DFT results

Crystal & Space group & System & Functional & Remark & Result \\
\hline
NbPt$_{2}$ & Immm, No. 71 & - & r2SCAN+SOC & - & mean density of states in a window of roughly ±0.4 eV centred on E$_{F}$ 0.546 states/eV per atom \\
Hf$_{2}$SnSb$_{3}$ & P-4m2, No. 115 & neutral missing Sb atom ($\mathrm{v_{Sb}}$) (8-fold site), 24-atom cell & DFT (PBEsol) & - & mean density of states in a window of roughly ±0.4 eV centred on E$_{F}$ 0.433 states/eV per atom \\
Hf4N5 & I4/m & P substituting for N (4-fold site), 1 in 20 & r2SCAN+SOC & - & mean density of states in a window of roughly ±0.4 eV centred on E$_{F}$ 0.186 states/eV per atom \\
hexagonal WC & P-6m2 & Si substituting for C, 25% Si & r2SCAN+rVV10 & - & mean density of states in a window of roughly ±0.4 eV centred on E$_{F}$ 0.233 states/eV per atom \\
Hf$_{2}$Ti$_{2}$VN$_{5}$ & R-3m, No. 166 & neutral Hf antisite on the vanadium site ($\mathrm{Hf_{V}}$), 40-atom cell & hybrid DFT (HSE06) & - & mean density of states in a window of roughly ±0.4 eV centred on E$_{F}$ 0.310 states/eV per atom \\
Mo3Pt5 & Cmmm & - & v2-sregTM & - & mean density of states in a window of roughly ±0.4 eV centred on E$_{F}$ 1.048 states/eV per atom \\
Zr$_{2}$Mo$_{3}$Si$_{4}$ & P2$_{1}$/c, No. 14 & - & DFT (PBEsol) & - & mean density of states in a window of roughly ±0.4 eV centred on E$_{F}$ 0.578 states/eV per atom \\
PtPd$_{5}$As & P4/mmm, No. 123 & Ga incorporated on the As sublattice ($\mathrm{Ga_{As}}$), 1 in 4 & SOGGA & - & mean density of states in a window of roughly ±0.4 eV centred on E$_{F}$ 0.937 states/eV per atom \\
Al$_{3}$GaP$_{2}$As$_{2}$ & I4/mmm, No. 139 & - & WC & - & mean density of states in a window of roughly ±0.4 eV centred on E$_{F}$ 0.404 states/eV per atom \\
Ti$_{4}$AuC$_{2}$As & P-6m2, No. 187 & Li incorporated on the Au sublattice ($\mathrm{Li_{Au}}$), 1 in 4 & hybrid DFT (HSE06) & - & mean density of states in a window of roughly ±0.4 eV centred on E$_{F}$ 0.486 states/eV per atom \\
LaScGa6 & P4/mmm & In substituting for Ga (next to 8 Ga and 4 La), 1 in 24 & HSE12s & - & mean density of states in a window of roughly ±0.4 eV centred on E$_{F}$ 0.373 states/eV per atom \\
Ca$_{2}$Rh$_{3}$Pt & R-3m, No. 166 & Sr incorporated on the Ca sublattice ($\mathrm{Sr_{Ca}}$), 1 in 8 & hybrid DFT (HSE06) & - & mean density of states in a window of roughly ±0.4 eV centred on E$_{F}$ 0.508 states/eV per atom \\
SrHf$_{3}$N$_{4}$ & P6$_{3}$/mmc, No. 194 & P incorporated on the N sublattice ($\mathrm{P_{N}}$) (6-fold site), 1 in 24 & r2SCAN+rVV10 & - & mean density of states in a window of roughly ±0.4 eV centred on E$_{F}$ 0.230 states/eV per atom \\
In$_{12}$Al$_{11}$GeP$_{20}$Sb$_{4}$ & P3m1, No. 156 & - & DFT (PBEsol) & - & mean density of states in a window of roughly ±0.4 eV centred on E$_{F}$ 0.108 states/eV per atom \\
Ti$_{2}$AlN MAX phase & - & Pb incorporated on the Ti sublattice ($\mathrm{Pb_{Ti}}$), 2.78% Pb & DFT-LDA & - & mean density of states in a window of roughly ±0.4 eV centred on E$_{F}$ 0.444 states/eV per atom \\
Sr$_{4}$RuFe$_{3}$O$_{12}$ & P4/mmm, No. 123 & neutral missing Fe atom ($\mathrm{v_{Fe}}$) (site 1 of 3), 40-atom cell & optPBE-vdW & doubtful: the cells may be in different spin or electronic states, so their differences needn't come from the stated change & mean density of states in a window of roughly ±0.4 eV centred on E$_{F}$ 0.368 states/eV per atom; DOS spin polarization near E$_{F}$ 28.68 %; total spin moment per cell 21.25 μ_B \\
Sc$_{3}$Ru$_{2}$Al & P4/mmm, No. 123 & - & r2SCAN+rVV10 & - & mean density of states in a window of roughly ±0.4 eV centred on E$_{F}$ 0.469 states/eV per atom \\
Pt$_{2}$B & P6$_{3}$/mmc, No. 194 & Hf incorporated on the Pt sublattice ($\mathrm{Hf_{Pt}}$), 6.25% Hf & hybrid DFT (HSE06) & - & mean density of states in a window of roughly ±0.4 eV centred on E$_{F}$ 0.274 states/eV per atom \\
Ti$_{2}$Al & Pnma, No. 62 & - & hybrid DFT (HSE06) & - & mean density of states in a window of roughly ±0.4 eV centred on E$_{F}$ 0.523 states/eV per atom \\
HfB$_{2}$ & P-3m1, No. 164 & Sn incorporated on the Hf sublattice ($\mathrm{Sn_{Hf}}$), 1 in 18 & rev-vdW-DF2 & - & mean density of states in a window of roughly ±0.4 eV centred on E$_{F}$ 0.117 states/eV per atom \\
YSc7 & Fm-3m & neutral Y vacancy, 32-atom cell & DFT (PBEsol) & - & mean density of states in a window of roughly ±0.4 eV centred on E$_{F}$ 1.852 states/eV per atom \\
Ba$_{2}$Mg$_{3}$In$_{4}$Al & P-4m2, No. 115 & Pb incorporated on the In sublattice ($\mathrm{Pb_{In}}$) (site 3 of 3), 1 in 16 & DFT (r2SCAN) & - & mean density of states in a window of roughly ±0.4 eV centred on E$_{F}$ 0.394 states/eV per atom \\
W$_{3}$B & Cmcm, No. 63 & neutral missing B atom ($\mathrm{v_{B}}$), 24-atom cell & BLYP & - & mean density of states in a window of roughly ±0.4 eV centred on E$_{F}$ 0.597 states/eV per atom \\
Mg2Ga & P31c & Cd substituting for Ga (site 1 of 2), 1 in 18 & DFT (r2SCAN) & - & mean density of states in a window of roughly ±0.4 eV centred on E$_{F}$ 0.317 states/eV per atom \\
MnPt$_{5}$Ni$_{6}$ & Cmmm, No. 65 & - & DFT (r2SCAN) & - & mean density of states in a window of roughly ±0.4 eV centred on E$_{F}$ 0.989 states/eV per atom; DOS spin polarization near E$_{F}$ -53.26 %; maximum local spin moment 3.876 μ_B \\
CaMn$_{6}$As$_{4}$ & P-6m2, No. 187 & - & DFT (PBEsol) & not the ground state & mean density of states in a window of roughly ±0.4 eV centred on E$_{F}$ 0.794 states/eV per atom; DOS spin polarization near E$_{F}$ -24.22 %; maximum local spin moment 2.287 μ_B \\
ScNi$_{4}$Ga & F-43m, No. 216 & Co incorporated on the Ni sublattice ($\mathrm{Co_{Ni}}$), 1 in 16 & r2SCAN+rVV10 & - & mean density of states in a window of roughly ±0.4 eV centred on E$_{F}$ 0.752 states/eV per atom \\
Ti7C2N5 & R-3m & - & WC & - & mean density of states in a window of roughly ±0.4 eV centred on E$_{F}$ 0.365 states/eV per atom \\
IrPt$_{2}$ & P-3m1, No. 164 & Ru incorporated on the Ir sublattice ($\mathrm{Ru_{Ir}}$), 1 in 9 & DFT (PBEsol) & - & mean density of states in a window of roughly ±0.4 eV centred on E$_{F}$ 1.361 states/eV per atom \\
A15 V3Pd & Pm-3n & - & r2SCAN+SOC & - & mean density of states in a window of roughly ±0.4 eV centred on E$_{F}$ 1.270 states/eV per atom \\
ScTi$_{15}$In$_{4}$C$_{8}$P$_{4}$ & P3m1, No. 156 & - & r2SCAN+SOC & - & mean density of states in a window of roughly ±0.4 eV centred on E$_{F}$ 0.468 states/eV per atom \\
BaAg$_{6}$P$_{2}$ & P4/mmm, No. 123 & - & vdW-DF2 & - & mean density of states in a window of roughly ±0.4 eV centred on E$_{F}$ 0.257 states/eV per atom \\